gaseous SiH3(SH)⁺, doublet, cation of: (sulfanyl)silane by ωB97X-D3(BJ) => Si Hirshfeld charge 0.47 e, partial charge (Hirshfeld) per terminal H on the central Si -0.01 e, Hirshfeld charge on the SH ligand 0.55 e, Hirshfeld ρs(Si) 0.04, Hirshfeld spin population on each terminal H atom bonded to the central Si 0, Hirshfeld spin population on the sulfanyl ligand 0.91
gaseous SiCl2(NH2)2⁺, doublet, cation of: diaminodichlorosilane by ωB97X-D3(BJ) => Si Hirshfeld charge 0.49 e, Hirshfeld charge q(Cl) per atom 0.01 e, Hirshfeld charge per amido ligand 0.24 e, Hirshfeld ρs(Si) 0.02, Hirshfeld spin on each Cl 0.00, Hirshfeld spin population on each NH2 ligand 0.49